trigonal zirconium niobium carbide ZrNbC [No. 164] (2 + 2 superlattice) was studied in DFT-r2SCAN, where its ΔEf equals -0.66 eV per atom.
Within revTPSS, rock-salt yttrium nitride is found to have a ΔEf of -1.83 eV per atom. In the lab, it shows a formation enthalpy of -71.5 kcal/mol (fcc, 298 K).
Y3Sc3Zn2N2 [R-3m] (2 + 2 superlattice) was studied in DFT-HSE06 (remark: doubtful: it includes the strain energy of another functional's geometry), where its ΔEf equals -0.95 eV per atom.
orthorhombic lead hafnium zirconium oxide Pb2HfZrO6 [No. 38] (2 + 2 superlattice) was studied in MACE-MPA-0+D3(BJ) (machine-learned potential), where its ΔEf equals -2.71 eV per atom.
monoclinic In4HgSeTeS [No. 10] (1 + 1 superlattice) was studied in DFT-r2SCAN, where its ΔEf equals -0.37 eV per atom.
Within DFT-PBEsol, tetragonal copper aluminum gallium telluride Cu2AlGaTe4 [No. 82] (1 + 1 superlattice) is found to have a ΔEf of -0.27 eV per atom.
tetragonal Sr-La-Au-Sn compound SrLaAu4Sn4 [No. 129] (2 + 2 superlattice) was studied in DFT-r2SCAN, where its ΔEf equals -0.63 eV per atom.
Within MS-PBEl, orthorhombic Ta-Nb-Mn compound Ta5Nb5Mn2 [No. 51] (2 + 2 superlattice) (remark: doubtful: it includes the strain energy of another functional's geometry) is found to have a ΔEf of -0.01 eV per atom.
AlGaTeSSe [Cc] (1 + 1 superlattice) was studied in DFT-r2SCAN, where its ΔEf equals -0.78 eV per atom.
Within DFT-HSE06, orthorhombic Ta-Mo-Co-Rh compound TaMoCoRh [No. 47] is found to have a ΔEf of -0.05 eV per atom.
Within SevenNet-0 (machine-learned potential), tetragonal Cr2C (dichromium carbide) [No. 140] is found to have a ΔEf of -0.19 eV per atom.
Within DFT-PBEsol, trigonal Cs2MoI3Br3 [No. 156] (1 + 1 superlattice) is found to have a ΔEf of -1.15 eV per atom.